Computed values

* CdZn<sub>2</sub>O<sub>3</sub> (cadmium zinc oxide) in Cm, #8, neutral cadmium-on-zinc antisite defect (site 2 of 4), 36-atom cell, from the pure elements: DFT (PBEsol) E<sub>f</sub> 1.04 eV
* Co-Cu compound Co<sub>2</sub>Cu in P2/m, #10: EAM (force field) modulus of rigidity (Hill average) 62.06 GPa, E<sub>VRH</sub> 165.0 GPa
* ordered Ga<sub>0.5</sub>Al<sub>0.5</sub>N in P3m1, #156, (11-20) face, 7.9 Å film: PBE+D3(BJ) conduction band minimum below the vacuum level 3.49 eV
* α-quartz SiO<sub>2</sub> in P3<sub>2</sub>21, #154, (0001) face, 12.7 Å film: PBE+D3(BJ) (remark: doubtful: it includes the strain energy of another functional's geometry) surface formation energy 2.42 J m-2; vs lab value: SiO2 (quartz, P3121): mean surface energy 0.78 J/m² (powder)
* wurtzite MgO in P63mc, (10-10) surface, 17.2 Å film: HSE06 hybrid DFT calculated direct band gap 4.540 eV; vs lab value: bulk MgO (rock-salt, Fm-3m): band gap 8.0 eV (approximate value)
* B20 NiSi: DFT (PBE) lattice parameter a 4.518 Å, ρ 6.249 g cm⁻³, mean nearest-neighbour (NN) spacing 2.365 Å, minimum interatomic distance 2.365 Å; vs lab value: NiSi (orthorhombic, Pnma): density 5.92 g/cm³ (theoretical density)
* Ti<sub>5</sub>Si<sub>3</sub>C in P6<sub>3</sub>/mcm, #193: DFT (PBEsol) lattice parameter a 7.407 Å, c lattice constant 5.104 Å
* PtPdGeSi in Pmn2<sub>1</sub>, #31, (100) face, 7.1 Å film: DFT (PBEsol) mean nearest-neighbour (NN) spacing 2.405 Å, geometric slab thickness excluding atomic radii 5.489 Å, minimum interatomic distance 2.337 Å